{"compound": "aqueous cleavage of the In-O bond of In(OH)2(H2O)-OZn(OH)(H2O)2 (a cluster model of an oxide of In, Ga, Zn or Sn, such as IGZO or ITO) by acid hydrolysis with H3O⁺", "system": "3 additional explicit water molecules, 1 M etchant, hydrolysis", "method": "PBE0-D3(BJ)/SMD//B3LYP-D4", "remark": "this method missed its lab check; the metal has fewer neighbors than in many solids, so may react far more easily than its film; the metal may hold too few waters; ωB97M-V's barriers on metals are below measured ones; forms with a further bridge, which can be much lower, were left out", "Gibbs free energy barrier at 25 °C (largest rise from the reactants or any preceding minimum) [kJ mol⁻¹]": 43.0, "base-10 logarithm of the per-bond Eyring rate in s⁻¹ at 25 °C and an etchant concentration of 1 mol L⁻¹": 5.3}
{"compound": "the aqueous cleavage of the Si-O bond of Si(CH2Cl)(OH)2-OSiH3 (a cluster model of a low-k film or a silane's monolayer) by acid hydrolysis with H3O⁺", "system": "3 further explicit waters, etchant at 1 mol/L, an alternative to the lowest path found, associative path", "method": "ωB97M-V/C-PCM//B3LYP-D4", "remark": "this method missed its lab check; probably too high, as the hydronium must stay beside the bond", "Gibbs free energy barrier at 25 °C (largest rise from the reactants or any preceding minimum) [kJ mol⁻¹]": 100.1}